Simulation summary

[PBEsol on rescaled r2SCAN geometries] cubic rhodium (Rh) [Fm3̄m, #225], decohesion at a (111) layer of indium atoms substituting for rhodium, 1 In per 4 primitive in-plane unit cells (planar density 4.0 × 10¹⁴ cm⁻²), electrically neutral cell, fracture plane between layers initially 2.19 Å apart (remark: not checked against measurements; may be of another magnetic state): change in rigid work of separation per In atom relative to the pure crystal = -0.90 eV, σ_max of the rigid traction–separation curve (estimated at the r²SCAN peak position) = 33.2 GPa, estimated change in peak cohesive stress (σ_max − σ_max,pure)/σ_max,pure at the r2SCAN peak-traction opening = -12.4 %